{"compound": "H:Si0.25Ge0.75(001)-2×1", "system": "reaction H* + H* → H2(g) (recombinative desorption) at neighbouring atoms of two dimers in one row (Si-H and Si-H), surface supercell of 2.51 nm²", "method": "r2SCAN+rVV10", "remark": "one random arrangement of the alloy", "ZPE correction to E_a [eV]": -0.10, "zero-point vibrational contribution to the energy of reaction to the separated products [eV]": -0.15}
{"compound": "amorphous 1:4:1 indium-gallium-zinc oxide", "system": "O atom (bonded to 3 Ga; 3.79 Å from the defect) (the 2nd highest in coupling of 3 such) at interstitial H (charge -1; as a hydroxyl; nearest metals Ga at 2.4 Å, In at 2.4 Å, Ga at 2.6 Å, Ga at 2.7 Å and Ga at 3.3 Å)", "method": "HSE06 on r2SCAN geometries", "remark": "such values missed their lab check; a learned potential made the glass; metals trap two of the electrons, and in HSE06 such forms are almost never as stable as charge +1; includes a lasting rearrangement of the glass", "oxygen-17 quadrupolar coupling C_Q [MHz]": 5.32}
{"compound": "V_O–2H complex in amorphous InGaZnO4 (quench rate 270 K/ps)", "system": "site-averaged value", "method": "DD-PBE0 + transition-state theory with r2SCAN prefactors", "remark": "a learned potential made the glass; not checked against measurements; a larger cell would probably lower r2SCAN's barrier at some sites", "lg of the lowest-barrier 2 metal–H → H2 rate in s⁻¹, 0 charge state, 100 °C": -9.2, "lg of the lowest-barrier 2 metal–H → H2 rate in s⁻¹, 0 charge state, 250 °C": -2.7, "lg of the lowest-barrier 2 metal–H → H2 rate in s⁻¹, 0 charge state, 400 °C": 0.9}
{"compound": "V_O in an Ru(0001)/a-SiO2/Ru(0001) stack with 1.1 extra O atoms per nm²", "system": "within the amorphous SiO2 layer, d = 3.8 Å from the electrode's outermost plane, interface 1, 2 Si neighbours, 10.5×10¹³ cm^-2", "method": "HSE", "remark": "one site in one model; run without spin; not checked against measurements", "formation energy at the metal gate Fermi level, chemical potential from O2 molecules [eV]": 5.63, "energy change on transferring O from this site to an interstitial site within the gate metal (negative if favorable) [eV]": 6.79, "energy to move O from this site to the nearer interface (negative if favorable) [eV]": 2.49}
{"compound": "Si(100) 2×1 with both atoms of every dimer bearing one H", "system": "etch step (*Si)2(*SiH)SiH + HF(g) → (*Si)2SiHF + *SiH2 (HF breaking the Si-Si dimer bond), cell area 1.18 nm²", "method": "ωB97M-V//r2SCAN+rVV10 with a CCSD(T) cluster correction", "remark": "not checked against measurements", "adsorption energy E_ads prior to reaction, with negative values for exothermic adsorption [eV]": -0.18, "reaction energy from the separated reactants to the product [eV]": -1.21}
{"compound": "Heusler InCu2Lu", "method": "r²SCAN", "remark": "not checked against measurements", "ballistic conductance per unit area across the (001) plane [×10¹⁵ S/m²]": 0.527, "ballistic conductance per unit area across the (110) plane [×10¹⁵ S/m²]": 0.536, "ballistic conductance per unit area across the (111) plane [×10¹⁵ S/m²]": 0.572, "mean ballistic G/A, averaged over all planes [×10¹⁵ S/m²]": 0.546}
{"compound": "zinc-blende Si0.5Ge0.5", "system": "nearest-neighbor B_Ge–P_Ge pair, an ordered alloy, charge 0, atom: Si with 1 B at 2.09 Å, 1 P at 2.42 Å and 2 Ge at 2.44 Å, 2.1 Å from the defect", "method": "r2SCAN ΔSCF", "remark": "such values missed their lab check; one k-point can split like atoms by about 0.3 eV; the frozen core may make Si's shifts 10 to 20% too large", "Si 2p BE shift vs. pristine crystal [eV]": 0.54, "initial-state component of the silicon 2p XPS chemical shift, referenced to the defect-free host [eV]": 0.47, "screening contribution to the Si 2p binding-energy shift with respect to the pristine crystal [eV]": 0.07}
{"compound": "gaseous CHBr", "system": "name: bromomethylene", "method": "binary-encounter-Bethe (BEB) theory on Hartree-Fock orbitals with an ωB97M-V threshold", "remark": "not checked against measurements; a ground state's spin is unsure", "total electron-impact ionization cross section at 70 eV [Å²]": 6.31, "total electron-impact ionization cross section at 100 eV [Å²]": 5.98, "total electron-impact ionization cross section at 200 eV [Å²]": 4.55, "total electron-impact ionization cross section at 500 eV [Å²]": 2.58, "total electron-impact ionization cross section at 1000 eV [Å²]": 1.54}